Calculations on an H atom (neighbours Ga at 1.56 Å (which has 4 O); nearest O at 2.82 and 2.83 Å) at an O vacancy holding one H (charge 0; as H on metal; the missing O was bonded to 2 Ga and 1 Zn; nearest metals Ga at 1.9 Å, Zn at 2.5 Å, Ga at 2.9 Å, Ga at 3.0 Å and In at 3.6 Å) in InGaZnO4 with an amorphous structure with LAK on r2SCAN geometries (remark: not checked against measurements; a learned potential made the glass; this form is never the stable one in HSE06) yield a ¹H a_iso of 3.8 MHz, a principal ¹H hyperfine coupling constant of least magnitude of 2.4 MHz, a principal value of A(¹H) with the second-largest magnitude of 2.7 MHz and a ¹H hyperfine coupling tensor principal component (largest in magnitude) of 6.3 MHz.
Calculations on the reaction OH* + BuCCH → C6H9* + H2O (BuCCH = 1-hexyne) on methylated a-SiO2 representing SiOCH, with surface densities of 2.8 nm⁻² for Si-CH3 and 1.4 nm⁻² for OH (1.45 nm² supercell) with HSE06-D3(BJ)//r2SCAN+rVV10 (remark: not checked against measurements; one patch of a glass that a learned potential made; the slab may have a lower form) yield an energy change of reaction from isolated reactants to adsorbed products of -0.08 eV, an overall energy change of reaction from isolated reactants to isolated products of 0.14 eV and an E_des of the gaseous product of 0.22 eV.